Calculated properties

| Crystal | Symmetry | Case | Theory | Result |
|---|---|---|---|---|
| Fe3Ga4Ge3 | Im-3m | - | r2SCAN | site magnetic moment (max.) 1.80 Bohr magnetons; saturation magnetic polarisation J<sub>s</sub> 0.00 T; magnitude of the spin polarisation of the Fermi-level density of states 0.00 %; energy by which FM order is favored over the best competing order -15 meV per magnetic atom |
| V<sub>6</sub>InSn(201) surface | Pm-3, #200 | - | PBEsol | surface energy per unit area 2.08 J/m2 |
| KNaRuO<sub>4</sub> | Pna2<sub>1</sub>, #33 | - | HSE06 | computed bandgap energy 2.51 eV |
| Ni<sub>5</sub>Pt<sub>7</sub> | P4/mmm, #123 | - | r2SCAN | magnetic moment per atom 0.60 μB/atom |
| Na<sub>2</sub>SO<sub>4</sub>-II | - | - | HSE06 | computed direct gap E<sub>g</sub>^dir 7.22 eV |
| K14(TeSe2)(PO4)4 | P1 | - | r2SCAN | computed bandgap energy 0.95 eV |
| Zr<sub>2</sub>Cr<sub>3</sub>Si<sub>5</sub> | P1, #1 | - | r2SCAN | site magnetic moment (max.) 3.22 Bohr magnetons; saturation magnetic polarisation J<sub>s</sub> 0.00 T; magnitude of the spin polarisation of the Fermi-level density of states 0.00 % |
| MoRe<sub>3</sub>C<sub>2</sub> | P-6m2, #187 | - | r2SCAN | formation energy -0.09 eV/atom |
| Fe<sub>2</sub>IrO<sub>6</sub> | P-31m, #162 | - | r²SCAN+U | average volume per atom 10.1 Å³ per atom |
| Pt<sub>2</sub>Se | P2<sub>1</sub>2<sub>1</sub>2<sub>1</sub>, #19 | non-spin-polarized | r²SCAN+rVV10 | formation energy -0.06 eV/atom |
| CaAgCuCl<sub>4</sub> | Pm, #6 | - | r2SCAN | calculated density 3.37 g/cm³; energy relative to competing phases 41 meV atom⁻¹; cohesive energy 3.50 eV/atom |
| Mo3MnFe2NH2 | Fd-3m | - | r2SCAN | B<sub>0</sub> 216 GPa |
| Ta<sub>3</sub>Mn<sub>3</sub>C | P4/mmm, #123 | j: 0.57, double counting: fixed, bands: pbesol, kelvin: 600 | PBEsol+DMFT at 600 K with J = 0.57 eV and a fixed double counting | magnetic-ion contribution to the states at the poorer edge of the DMFT gap (0 if there is no gap or a wide band sets it) 0.00 % |
| NiGeRuO5 | Cc | - | r²SCAN+U | formation energy -1.43 eV/atom |
| FeRe<sub>2</sub>N<sub>3</sub> | P4/mmm, #123 | - | r2SCAN | B<sub>0</sub> 324 GPa |
| Cu2MnAl-type Ti<sub>2</sub>FeGa | - | - | r2SCAN | shear modulus 46 GPa; elastic modulus 125 GPa |
| InAlNbSe<sub>5</sub> | C2, #5 | - | r²SCAN+rVV10 | calculated density 4.97 g/cm³; energy relative to competing phases 50 meV atom⁻¹; cohesive energy 4.19 eV/atom |
| GaGeBi<sub>2</sub> | R-3m, #166 | - | r²SCAN+rVV10 | formation energy 0.10 eV/atom |
| Cd<sub>2</sub>BeTe<sub>3</sub> | C2, #5 | - | r²SCAN+rVV10 | calculated density 5.71 g/cm³; energy relative to competing phases 21 meV atom⁻¹; cohesive energy 2.82 eV/atom |
| TaV2In | R-3m | - | r2SCAN | average volume per atom 17.1 Å³ per atom |
| Si<sub>3</sub>ON<sub>3</sub>Cl | Pca2<sub>1</sub>, #29 | non-spin-polarized | r²SCAN+rVV10 | calculated density 2.66 g/cm³; cohesive energy 5.83 eV/atom |
| SrTh<sub>2</sub>H<sub>6</sub> | P-3m1, #164 | - | r2SCAN | average volume per atom 14.4 Å³ per atom |
| YMnO<sub>2</sub>(BO<sub>3</sub>) | C2/m, #12 | - | r²SCAN+U | calculated density 4.50 g/cm³; energy relative to competing phases 36 meV atom⁻¹ |
| La<sub>2</sub>Pd<sub>3</sub>Cu<sub>2</sub> | Cmcm, #63 | - | r2SCAN | shear modulus 19 GPa; elastic modulus 54 GPa |